Calculated properties

When a free-standing (-101) film of 8 cation layers cut from monoclinic (P21/c) Hf0.5Zr0.5O2 (Hf and Zr in alternate planes, with 5 H2O taken up on each face per 35 Å² cell) is calculated with r²SCAN+rVV10 (remark: not checked against measurements; some molecules are loosely bound and turn easily; sensitive to the arrangement of H; the k-mesh can miss a band edge), the electron affinity (from the bulk band edge, mean of both faces) is 1.73 eV.
When a free-standing (112) film of 8 cation layers cut from tetragonal (P42/nmc) ZrO2 (indexed on a 3.6 × 3.6 × 5.2 Å cell, with 1 × (O replaced by NH) on each face per 37 Å² cell) is calculated with HSE06 on r²SCAN+rVV10 geometries (remark: not checked against measurements; sensitive to the arrangement of H; the k-mesh can miss a band edge), the electron affinity (mean of both faces) is 1.48 eV and the calculated band gap (counting any surface states) is 5.03 eV.